First-principles data

Mo(NH2)(PF3)4 on Mo/N-terminated β-Mo2N(001) was studied in rev-vdW-DF2 (remark: some starts fell apart, so it may be short-lived), where its longest F-P bond length in the adsorbate equals 1.79 angstrom and its Mo–N bond length in the adsorbate equals 2.23 angstrom.